- CrUI6 in C2/m: r2SCAN+U+rVV10 shifted to the HSE06 gap refractive index nc at 589 nm 1.40, refractive index along a* (λ = 589 nm) 2.24, refractive index along the b axis at 589 nm 2.28
- C9H13N3O5 in P2_1: r2SCAN+rVV10 2p orbital population per N atom (occupied states) 3.1, occupied N 2p band centre relative to the VBM -4.11 eV